DFT results

C14H13BClF2N3O in P-1 / r²SCAN+rVV10 shifted to the HSE06 gap / calculated onset above band gap 0.11 eV / onset of direct absorption at 10 per μm 2.42 eV / direct absorption at 589 nm 0.00 per μm / efficiency of an ideal solar cell 0.5 μm thick by direct absorption 14.9 %
RbKPb2Sb2 in P3m1 / r²SCAN shifted to the HSE06 gap with spin–orbit coupling / calculated onset above band gap 0.05 eV / onset of direct absorption at 10 per μm 1.24 eV / direct absorption at 589 nm 28 per μm / efficiency of an ideal solar cell 0.5 μm thick by direct absorption 5.2 %
TiNbO4 in Cm / r²SCAN+U shifted to the HSE06 gap / calculated onset above band gap 0.08 eV / onset of direct absorption at 10 per μm 1.43 eV / direct absorption at 589 nm 17 per μm / efficiency of an ideal solar cell 0.5 μm thick by direct absorption 24.6 %
AcGeMoO6 in P312 / r²SCAN+U shifted to the HSE06 gap / calculated onset above band gap 0.25 eV / onset of direct absorption at 10 per μm 3.61 eV / direct absorption at 589 nm 0.25 per μm / efficiency of an ideal solar cell 0.5 μm thick by direct absorption 12.4 %
Cu3Cr(PO4)4 in Pm / r²SCAN shifted to the HSE06 gap / calculated onset above band gap 0.27 eV / onset of direct absorption at 10 per μm 1.82 eV / direct absorption at 589 nm 19 per μm / efficiency of an ideal solar cell 0.5 μm thick by direct absorption 24.1 %
Na3PmDy2Te6 in C2/m / r²SCAN+rVV10 shifted to the HSE06 gap (remark: 4f levels left out) / calculated onset above band gap 1.06 eV / onset of direct absorption at 10 per μm 2.88 eV / direct absorption at 589 nm 0.00 per μm / efficiency of an ideal solar cell 0.5 μm thick by direct absorption 4.3 %
PrSF in P4/nmm / r²SCAN shifted to the HSE06 gap (remark: 4f levels left out) / calculated onset above band gap 0.49 eV / onset of direct absorption at 10 per μm 4.53 eV / direct absorption at 589 nm 0.00 per μm / efficiency of an ideal solar cell 0.5 μm thick by direct absorption 9.3 %
Rb3Bi2ScSe6 in C2/m / r²SCAN shifted to the HSE06 gap with spin–orbit coupling / calculated onset above band gap 0.26 eV / onset of direct absorption at 10 per μm 2.07 eV / direct absorption at 589 nm 15 per μm / efficiency of an ideal solar cell 0.5 μm thick by direct absorption 21.4 %
SnSe2 in I-42d / r²SCAN+rVV10 shifted to the HSE06 gap / calculated onset above band gap 0.12 eV / onset of direct absorption at 10 per μm 2.66 eV / direct absorption at 589 nm 0.93 per μm / efficiency of an ideal solar cell 0.5 μm thick by direct absorption 19.8 %
TeSe2 in P1 / r²SCAN+rVV10 shifted to the HSE06 gap / calculated onset above band gap 0.12 eV / onset of direct absorption at 10 per μm 1.39 eV / direct absorption at 589 nm 16 per μm / efficiency of an ideal solar cell 0.5 μm thick by direct absorption 28.7 %
NaCdAuTe2 in Pccm / r²SCAN shifted to the HSE06 gap with spin–orbit coupling / calculated onset above band gap 0.80 eV / onset of direct absorption at 10 per μm 2.77 eV / direct absorption at 589 nm 0.15 per μm / efficiency of an ideal solar cell 0.5 μm thick by direct absorption 10.5 %
BaNiPdO4 in Imma / r²SCAN+U shifted to the HSE06 gap / calculated onset above band gap 0.43 eV / onset of direct absorption at 10 per μm 3.01 eV / direct absorption at 589 nm 0.00 per μm / efficiency of an ideal solar cell 0.5 μm thick by direct absorption 11.5 %